Computed values

compound & space group & case & functional & remark & result \\
\hline
Si & Fd-3m & interstitial Ga at the Frank partial of interstitial type, Burgers vector 1/3⟨111⟩, line along ⟨110⟩, fault plane (111), core structure: 5/7 ring, with every atom fourfold, one defect per 15.4 Å of line & r²SCAN & this method missed its lab check & E$_b$ to the dislocation (q = +1, E$_b$ > 0 attractive) 1.46 eV \\
SiC (carborundum) & P6$_3$mc & Si replacing C at an edge-type threading dislocation with an a-type Burgers vector, 4H polytype, b = 1/3⟨11-20⟩, line direction [0001], slip plane (1$\bar{1}$00), lowest-energy core found, defect spacing 10.1 Å along the line & dielectric-dependent r²SCAN hybrid on r²SCAN geometries & the same calculation in r2SCAN missed its lab check in Si; the clean core has a lower form, which was corrected for; may not be converged with the cell's size; a better reconstructed core would probably bind less & E$_b$ to the dislocation (q = 0, E$_b$ > 0 attractive) 5.60 eV \\
InP (indium(III) phosphide) & F$\bar{4}$3m & substitutional Sn on the In site at the P-core 90° Shockley partial, Burgers vector 1/6⟨112⟩, line along ⟨110⟩, glide plane (111), core structure: glide set, with the double-period reconstruction, one defect per 16.7 Å of line & r²SCAN & this method missed its lab check in Si; only the best place tried, as it's hardly bound or is repelled; includes the potential of a charged line, which depends on the cell & E$_b$ to the dislocation (q = +1, E$_b$ > 0 attractive) -0.01 eV \\
Pt (platinum) & Fm$\bar{3}$m & interstitial O at the 60° dislocation with Burgers vector b = 1/2⟨110⟩, Burgers vector b = 1/2⟨110⟩, ξ = ⟨110⟩, glide on (111), linear defect density of 1 per 8.3 Å & RPBE on PBEsol geometries & the same calculation in r2SCAN missed its lab check in other metals & binding energy to the dislocation (positive = attractive) 1.11 eV \\
GaAs (gallium(III) arsenide) & F$\bar{4}$3m & Ge_Ga at the Ga core of the 30° Shockley partial dislocation, Burgers vector 1/6⟨112⟩, line along ⟨110⟩, glide plane (111), core structure: glide set, with its core atoms paired along the line, one defect per 16.0 Å of line & HSE06 on r²SCAN geometries & the same calculation in r2SCAN missed its lab check in Si; includes the potential of a charged line, which depends on the cell & binding energy to the dislocation (positive = attractive) at a Fermi level 0.42 eV above the VBM 0.78 eV; binding energy to the dislocation (positive = attractive) at a Fermi level 1.27 eV above the VBM 0.78 eV \\
ZnO (zinc(II) oxide) & P6$_3$mc & O-site vacancy at the core of an a-type threading edge dislocation, Burgers vector 1/3⟨11-20⟩, line along [0001], glide plane (1-100), core structure: 8 ring, one defect per 10.4 Å of line & dielectric-dependent r²SCAN hybrid on r²SCAN geometries & the same calculation in r2SCAN missed its lab check in Si & E$_b$ to the dislocation (q = +2, E$_b$ > 0 attractive) 2.04 eV \\
Ge (germanium) & Fd$\bar{3}$m & In substituting for Ge at the 90° Shockley partial, Burgers vector 1/6⟨112⟩, line along ⟨110⟩, glide plane (111), core structure: glide set, with the double-period reconstruction, one defect per 16.1 Å of line & HSE06 on r²SCAN geometries & the same calculation in r2SCAN missed its lab check in Si; an electronic state is unsure & E$_b$ to the dislocation (q = -1, E$_b$ > 0 attractive) 0.63 eV \\
GaN (gallium(III) nitride) & P6$_3$mc & Y replacing Ga at an edge-type threading dislocation with an a-type Burgers vector, Burgers vector 1/3⟨11-20⟩, line along [0001], glide plane (1-100), core structure: 5/7 ring, one defect per 10.4 Å of line & r²SCAN & this method missed its lab check in Si & binding energy to the dislocation (positive = attractive) at a Fermi level 1.14 eV above the VBM 1.83 eV; binding energy to the dislocation (positive = attractive) at a Fermi level 1.99 eV above the VBM 2.22 eV \\
GaSb & F-43m & interstitial F at the Ga core of the 90° Shockley partial, Burgers vector 1/6⟨112⟩, line along ⟨110⟩, glide plane (111), core structure: glide set, with the double-period reconstruction, one defect per 17.3 Å of line & HSE06 on r²SCAN geometries & the same calculation in r2SCAN missed its lab check in Si; depends on the cell, as carriers may sit on the other dislocation; an electronic state is unsure & defect–dislocation binding energy at midgap E$_F$, q = 0 at the core and q = -1 in the bulk, positive for attraction 1.10 eV; E$_b$ to the dislocation (q = -1, E$_b$ > 0 attractive) 0.13 eV \\
AlSb (aluminium antimonide) & F$\bar{4}$3m & Te_Sb at the Sb core of the 30° Shockley partial dislocation, Burgers vector 1/6⟨112⟩, line along ⟨110⟩, glide plane (111), core structure: glide set, with its core atoms paired along the line, one defect per 17.5 Å of line & r²SCAN & this method missed its lab check in Si; the core shifts or is rebuilt, so it depends on the defects' spacing; includes the potential of a charged line, which depends on the cell & binding energy to the dislocation (positive = attractive) at a Fermi level 0.14 eV above the VBM -0.04 eV; binding energy to the dislocation (positive = attractive) at a Fermi level 0.78 eV above the VBM 1.06 eV \\
C (carbon) & Fd$\bar{3}$m & interstitial C at the perfect 60° dislocation, Burgers vector 1/2⟨110⟩, line along ⟨110⟩, glide plane (111), core structure: glide set, with a 5/7 ring and its core atoms paired along the line, one defect per 10.1 Å of line & r²SCAN & this method missed its lab check in Si & binding energy to the dislocation (positive = attractive) at a Fermi level 0.06 eV above the VBM 7.94 eV; binding energy to the dislocation (positive = attractive) at a Fermi level 3.38 eV above the VBM 8.98 eV \\
AlAs (aluminium arsenide) & F$\bar{4}$3m & Mn_Al at the Al core of the 30° Shockley partial dislocation, Burgers vector 1/6⟨112⟩, line along ⟨110⟩, glide plane (111), core structure: glide set, with its core atoms paired along the line, one defect per 16.1 Å of line & r²SCAN & this method missed its lab check in Si; includes the potential of a charged line, which depends on the cell & defect–dislocation binding energy at midgap E$_F$, q = +1 at the core and q = -1 in the bulk, positive for attraction 0.46 eV; E$_b$ to the dislocation (q = +1, E$_b$ > 0 attractive) 1.84 eV; E$_b$ to the dislocation (q = -1, E$_b$ > 0 attractive) 0.06 eV \\
GaP (gallium(III) phosphide) & F$\bar{4}$3m & substitutional Ni on the Ga site at the P-core 90° Shockley partial, Burgers vector 1/6⟨112⟩, line along ⟨110⟩, glide plane (111), core structure: glide set, with the double-period reconstruction, one defect per 15.4 Å of line & dielectric-dependent r²SCAN hybrid on r²SCAN geometries & the same calculation in r2SCAN missed its lab check in Si; includes the potential of a charged line, which depends on the cell & defect–dislocation binding energy at midgap E$_F$, q = -2 at the core and q = -1 in the bulk, positive for attraction 1.06 eV \\
AlN & P63mc & O on N's site at the perfect basal screw dislocation, Burgers vector 1/3⟨11-20⟩, line along ⟨11-20⟩, core structure: shuffle set, in the middle of a six-membered ring, one defect per 12.4 Å of line & HSE06 on r²SCAN geometries & the same calculation in r2SCAN missed its lab check in Si & E$_b$ to the dislocation (q = +1, E$_b$ > 0 attractive) 0.59 eV; E$_b$ to the dislocation (q = -1, E$_b$ > 0 attractive) 2.82 eV \\